First-principles data

Calculations on ordered InSe$_{0.5}$S$_{0.5}$ [Pmn2$_1$] (-0.8% biaxial strain in the (001) plane) with HSE06@PBE yield a calculated band gap of 1.8 eV. Calculations on GeSi$_5$ [Imm2] (at 2 GPa) with LDA yield a lowest optical phonon at the zone centre (negative if imaginary) of 115.8 cm⁻¹.